Computed values

1. short-circuited metal-insulator-metal stack (metal: Pt(111), insulator: wurtzite Al₀.₆₇Sc₀.₃₃N(0001)), 8 cation planes thick, ordered alloy with zigzag chains of the rarer cation, fcc Pt strained to fit the film, abrupt single-domain model, with Sc in place of all the outermost cations at its top interface, polarized toward the top interface: r²SCAN+rVV10 (remark: not checked against measurements) zero-field surface-normal polarization of the local structure at mid-thickness (layered hexagonal P6₃/mmc phase taken as P = 0) 111.5 μC cm⁻², D (mid-film) 114.6 μC cm⁻², mid-film strain along the film normal, referenced to bulk with identical in-plane lattice constants 0.6 %, average out-of-plane polar cation–anion displacement in the bulk 0.50 Å
2. AlRh [Pm-3m, #221], vacancy-assisted Mo migration, substitutional on the Al site, paired with an Al vacancy, chemical potentials limited by the elemental phases or spontaneous vacancy formation, competing compounds neglected: PBEsol on r²SCAN geometries (remark: the same calculation in r2SCAN missed its lab check; diffusion in real samples may be far faster) Ea for diffusion, equilibrium cv, Rh-rich 3.03 eV, Ea for diffusion, equilibrium cv, Al-rich 4.96 eV
3. O vacancy near the interface of orthorhombic Hf₀.₅Zr₀.₅O₂(100) on amorphous SiO₂, in orthorhombic Hf₀.₅Zr₀.₅O₂, 0.7 Å from interface 1: hybrid DFT (HSE06) (remark: one site in one model; a lower state of another sort isn't counted; this method missed its lab check) thermodynamic transition level (+2/+1) with respect to the valence band maximum of orthorhombic Hf₀.₅Zr₀.₅O₂ 4.43 eV
4. H-terminated Ge(100)-(2×1) with one H per dimer atom, reaction Ge-H* + AlCl3 → Ge-AlCl2* + HCl (ligand exchange on a hydrogen-ended surface), 1.28 nm² surface cell: ωB97M-V//r²SCAN+rVV10 (remark: not checked against measurements) adsorption energy before reaction (negative if bound) -0.91 eV
5. the reaction NiCp(NO)* → Ni(Cp)* + NO* on Ni-terminated δ-Ni2Si(100) (axes b < a < c) precovered with 2.9 N(CH3)2 per nm², 1.05 nm² cell: harmonic transition-state theory on r²SCAN+rVV10//rev-vdW-DF2 (remark: the same calculation in rev-vdW-DF2 missed its lab check on clean surfaces' barriers; the layer rearranges into a higher form than its reference, and a lower one may exist; an adsorbate's ring lies on the surface, and has nearly left its metal; the barrier may be too high, as the path starts above the reactants' lowest state; may be too fast, as any rise to the separated fragments isn't counted) log10(kf/s⁻¹) at 200 °C 7.7, log10(kf/s⁻¹) at 300 °C 8.6, log10(kf/s⁻¹) at 400 °C 9.2
6. HfSSe (Se-Hf-S from the bottom) on SnS₂ bilayer as its top layer slides from the AbC AbC into the AbC BcA stacking, site order bottom to top, uppercase = anion, coherently strained layers: DFT (LDA) (remark: not checked against measurements; the LDA lacks long-range dispersion) AbC AbC-stacked interlayer binding energy 12.70 meV/Å²
7. amorphous In-Ga-Zn oxide (In:Ga:Zn = 5:1:6), In atom (bonded to 5 O and 1 H; to 6 O without the defect; 2.08 Å from the defect) at an O vacancy with one H 2.5 Å away (charge -1; as H on metal; the missing O was bonded to 3 In; the metals nearest to the vacant site are In at 1.9 Å, In at 2.2 Å, In at 2.4 Å, In at 2.5 Å and Ga at 3.6 Å): LAK on r²SCAN geometries (remark: such values missed their lab check, which had only other elements; a learned potential made the glass; it may ionize in a larger cell; metals trap two of the electrons, and in HSE06 such forms are almost never as stable as charge +1; includes a lasting rearrangement of the glass) indium-115 quadrupolar coupling C_Q 241 MHz
8. 4H-SiC [P63mc], Nb on Si's site, 4H polytype, charge 0, spin 1/2, on the quasi-cubic site of Si, about C1 symmetry, nucleus: Si with 4 C at 1.86 to 1.91 Å, 3.02 Å from the atom with the most spin: hybrid DFT (HSE06) (remark: not fully relaxed; the isotropic part lacks core polarization) Si-29 contact hyperfine constant -41.9 MHz, anisotropic ²⁹Si hyperfine constant b (A∥ = a + 2b) -1.37 MHz
9. Ti₃AlC(001)–amorphous HfO₂–Ti₃AlC(001) junction, O atom (bonded to 4 Hf at 2.03 to 2.46 Å; 3.2 Å from the defect's centre; 4.5 Å into the amorphous HfO2 from the electrode's outer plane) at Cl on O's site (1.9 Å into the amorphous HfO2 from the electrode's outer plane) in a stack: LAK ΔSCF on r²SCAN geometries (remark: atoms' shifts narrowly missed their lab check; one small model of the interface; the stack's own moments are left out) O 1s BE shift vs. the same atom without the defect 0.19 eV
10. clean Rh(111), C atom (bonded to H, 2 C and Ru, and to Rh of the surface) of intact adsorbed Ru(EtCp)2, coverage 1.01 × 10¹⁴ cm⁻²: RPBE ΔSCF on r²SCAN+rVV10 geometries (remark: not checked against measurements; partly dissociated, with a bond stretched by over 18%) C 1s core-level shift (CLS), vacuum-aligned by adding the adsorbate-free surface's work function, referenced to C bonded to H, 2 C and Ru in an isolated Ru(EtCp)2 molecule (heavy-neighbour distances 1.43, 1.43 and 2.18 Å) -0.63 eV
11. the reaction Co(CH2CHCH2)(CO)3(g) + 2 SiH2I2(g) → CoSi2(s) + 3/2 C2H2(g) + 3 CO(g) + 3 H2(g) + 2 I2(g): r²SCAN+rVV10//rev-vdW-DF2 (remark: this method missed its lab check, putting depositions too far uphill) ZPE-uncorrected reaction energy (electronic energies only) 7.53 eV, ΔG at 200 °C with each gas at 1 bar 3.02 eV, ΔG at 300 °C with each gas at 1 bar 2.20 eV, ΔG at 400 °C with each gas at 1 bar 1.38 eV
12. amorphous In-Ga-Zn-O (In:Ga:Zn = 3:1:2), O atom (bonded to 1 In, 1 Ga and 1 Zn; 3.62 Å from the defect) at an O vacancy (charge +2; the missing O was bonded to 2 In and 1 Zn; nearest metals Zn at 2.2 Å, In at 2.3 Å, In at 2.4 Å, Zn at 2.7 Å and In at 3.0 Å): DFT (r2SCAN) (remark: not checked against measurements; a learned potential made the glass; includes a lasting rearrangement of the glass; without the cell's charged background, about 0.2 eV higher per unit of positive charge; with the core hole its sign may differ) initial-state contribution to the O 1s binding energy shift from the average over O atoms in the defect-free film -0.27 eV, initial-state oxygen 1s core-electron binding energy minus that of the same atom without the defect 0.01 eV
13. H-terminated Si(100)-(2×1) with one H per dimer atom, reaction Si-H* + SiH3(NMe2) → Si-SiH3* + HNMe2 (ligand exchange on a hydrogen-ended surface), 1.18 nm² supercell: transition-state theory on r²SCAN+rVV10 (remark: not checked against measurements) log10 of the barrier-crossing rate in s⁻¹ per vacant site from the gas phase at 100 °C and 1 Torr -9.1, log10 of the barrier-crossing rate in s⁻¹ per vacant site from the gas phase at 200 °C and 1 Torr -7.1, log10 of the barrier-crossing rate in s⁻¹ per vacant site from the gas phase at 300 °C and 1 Torr -5.7, log10 of the barrier-crossing rate in s⁻¹ per vacant site from the gas phase at 400 °C and 1 Torr -4.8, base-10 logarithm of the forward reaction rate constant (s⁻¹) from the adsorbed complex at 100 °C -2.0, base-10 logarithm of the forward reaction rate constant (s⁻¹) from the adsorbed complex at 200 °C 0.9
14. gas-phase dissociative electron attachment e⁻ + PCl2(hmds) → PCl(hmds) + Cl⁻, hmds: bis(trimethylsilyl)amido: r²SCAN-D4//ωB97X-D3(BJ) (remark: not checked against measurements) thermodynamic energy threshold E_thr at 0 K -0.26 eV
15. CC(O)CCHO on Ir(100): r²SCAN+rVV10//rev-vdW-DF2 (remark: the same calculation in rev-vdW-DF2 missed its lab check) formation energy relative to CH₄(g), H₂O(g) and H₂(g) 5.34 eV
16. Si dangling bond backed by two O and one Si near the SiO₂/Si(001) interface (model 2), 0.9 Å into the amorphous SiO2 from interface 1, total charge 0, reaction: Si-H + NH3 → Si-NH2 + H2: HSE06 + transition-state theory with a kT/h prefactor (remark: one path at one site in one model; not checked against measurements) log10(kf/s⁻¹) with zero-point energy correction at 125 °C -1.6, log10(kf/s⁻¹) with zero-point energy correction at 400 °C 4.6, log10(k_reverse [s⁻¹]) at 125 °C, incl. ZPE 3.4, log10(k_reverse [s⁻¹]) at 400 °C, incl. ZPE 7.5
17. BN, PKA on the B sublattice, h-BN structure, bonded to 3 N, 192-atom cell, 0 K, r2SCAN+rVV10 lattice parameters, PKA direction [-1 0.31 0.69 0.57] in four-index notation, 47° off-bond, 0.8 Å impact parameter on the N atom 4.0 Å ahead: r²SCAN molecular dynamics (remark: not checked against measurements; run without spin, though a magnetic state lies lower) total formation energy of the relaxed defects left by a recoil of 42.8 eV 18.34 eV
18. reaction Ti(N(CH3)2)3Cp(g) + 2 H2(g) + 2 SiH4(g) → TiSi2(s) + 3 HCN(g) + 8 CH4(g): optB88-vdW//rev-vdW-DF2 (remark: this method missed its lab check, putting depositions too far uphill) ZPE-uncorrected reaction energy (electronic energies only) -1.45 eV, ΔG at 200 °C with each gas at 1 bar -5.46 eV, ΔG at 300 °C with each gas at 1 bar -6.35 eV, ΔG at 400 °C with each gas at 1 bar -7.21 eV
19. amorphous SiO_x (x = 1.75) in a supercell of composition Si₄₀O₇₀, reaction Si-Si + HCl → Si-Cl + H-Si of one molecule with one Si-Si bond, at one 2.29 Å bond picked as typical, with the attacked Si bonded to 3 O and 1 Si, and the leaving Si to 3 O and 1 Si at angles of 108°, 109° and 111° to the bond, before the molecule comes: r²SCAN+rVV10 (remark: the glass is a bond-switching model) q_Bader(attacked Si) 2.38 e, Bader effective charge of the departing Si atom 2.56 e
20. β-Si₃N₄(0001) surface terminated with 6.0 NH₂ and 6.0 NH per nm², band of the C-C stretch of CH3 bonded to C (mixed with the rock of CH3 bonded to C; the 2nd highest in wavenumber of 3 such; 2 modes per cell) at the reacting site after the step N-H* + Mo(NtBu)2(NMe2)2 → N-Mo(NtBu)2(NMe2)* + HNMe2, cell area 1.5 nm²: rev-vdW-DF2 (remark: not checked against measurements; the product may have lower forms) IIR per cell (E ⊥ surface) 0.6 km/mol
21. 2H-stacked WSe₂ (P63/mmc) in which rhenium substitutes for 2% of the tungsten atoms (impurity density 3.2×10²⁰ cm⁻³), 3D bulk layered phase, charge-neutral ordered dopants, undoped r2SCAN+rVV10 cell, mm2 dopant site, no spin-orbit: LAK on r²SCAN+rVV10 geometries (remark: not checked against measurements; another form is close in energy, and other methods may prefer it; other states lie between the host-like edges) theoretical doping-induced band gap change between the host-like band edges 0.014 eV
22. fluorinated (-111) face of monoclinic-phase HfO₂ carrying 18.3 fluorine atoms per square nanometer, C atom (bonded to 3 H, and to Hf of the surface) of intact adsorbed AlMe3, coverage 0.76 × 10¹⁴ cm⁻²: r²SCAN+rVV10 (remark: the surface is metastable, as it has a lower form; partly dissociated, with a bond stretched by over 18%; at best metastable, as a reacted form is lower; a bond of the surface opens) smallest bonded C–H distance 1.09 Å, max. C-H bond distance 1.10 Å, adsorbate–substrate bond distance d(C–Hf) 2.31 Å, perpendicular height above the outermost heavy atom of the adsorbate-free substrate 0.1 Å
23. homogeneous gas-phase abstraction Rh(η5-C5H4Et)(CO)2 + CH₃ → Rh(cyclo[C(CHCH₃)CHCHCHCH])(CO)₂ + CH₄: r²SCAN-D4//ωB97X-D3(BJ) (remark: the same calculation in ωB97M-V missed its lab check on activation energies) activation enthalpy at 298 K relative to the separated reactants on the doublet surface 18.3 kJ/mol
24. amorphous In-Ga-Zn oxide (In:Ga:Zn = 5:1:3), O atom (bonded to 2 In and 2 Zn; 3.40 Å from the defect) at an O vacancy holding one H (charge +1; as H on metal; the missing O was bonded to 2 In and 2 Zn; nearest metals Zn at 1.9 Å, Zn at 2.0 Å, In at 2.2 Å, In at 2.4 Å and Ga at 3.3 Å): HSE06 on r²SCAN geometries (remark: such values missed their lab check; a learned potential made the glass) ¹⁷O quadrupolar coupling constant C_Q 4.42 MHz